First-principles data

PW6B95-D3(BJ)//ωB97X-D3(BJ) run on gaseous Rh((CH3)3CNH)Cl2 (remark: a ground state's spin is unsure) finished: energy of the singlet relative to the triplet = -5.2 kJ/mol
ωB97M-V//ωB97X-D3(BJ) run on gaseous MoHCpCl2 (remark: the singlet is spin-contaminated, so the true gap may be twice this) finished: energy of the singlet relative to the triplet = 13.9 kJ/mol